DFT results

At the r2SCAN+rVV10 level, the reaction Hf* + F* + Hacac(g) → Hf(acac)* + HF(g) at a top Hf atom (originally bonded to 5 F and 1 O) on a-HfO2 surface, F surface density 6.7 nm⁻² (lateral cell area of 1.19 nm²) (remark: not checked against measurements; a state may be metastable; one patch of a glass that a learned potential made; the surface is metastable, as it has a lower form) shows a ΔE of ligand uptake of -0.44 eV.

At the HSE06-D3(BJ)//r2SCAN+rVV10 level, the reaction Al(hfac)2* + F* + Hhfac(g) → Al(hfac)3* + HF(g) at a top Al atom (originally bonded to 5 F) on (11-20)-oriented α-AlF3 (lateral cell area of 1.39 nm²) (remark: not checked against measurements; a state may be metastable) shows a ΔE of ligand uptake of 1.59 eV.

According to HSE06-D3(BJ)//r2SCAN+rVV10, the reaction Al(CH3COO)* + CH3COOH(g) → Al(CH3COO)2* + H* (on O) at a top Al atom (originally bonded to 3 O) on bare (0001) surface of α-Al2O3 (lateral cell area of 1.37 nm²) (remark: not checked against measurements) has a ΔE of ligand uptake of -3.51 eV.